Computed values

r²SCAN predicts that LaPd5 [P6/mmm] has a bulk modulus B_0 of 140 GPa. r²SCAN gives C40 HfSn₂ a bulk modulus B_0 of 102 GPa. r²SCAN predicts that orthorhombic HfCrSi [Pnma] (non-spin-polarized) has a bulk modulus B_0 of 188 GPa. r²SCAN gives tetragonal TiPt [P4/nmm] (non-spin-polarized) a bulk modulus B_0 of 168 GPa. r²SCAN gives La2ThH6 [I4/mmm] a bulk modulus B_0 of 74 GPa. r²SCAN gives hexagonal La₃BeCrS₇ [P6₃] a bulk modulus B_0 of 59 GPa. r²SCAN gives monoclinic Al₂Se₃ [Cc] a bulk modulus B_0 of 33 GPa. r²SCAN predicts that orthorhombic CaPtGa [Pnma] (non-spin-polarized) has a bulk modulus B_0 of 92 GPa.